DFT results

- RbBaHgBi(110) surface [#216], d_slab = 11.9 Å: PBEsol ionization potential (IP) 2.76 eV
- Ge3N4, (0001) film, about 8 Å thick: MS2 ionization potential (IP) 6.12 eV
- YAgS2(11-20) surface [#156], d_slab = 6.0 Å: r²SCAN ionization potential (IP) 5.24 eV
- RbMgIrCl6 [P312], (11-20) surface, 9.4 Å film: TASK ionization potential (IP) 6.47 eV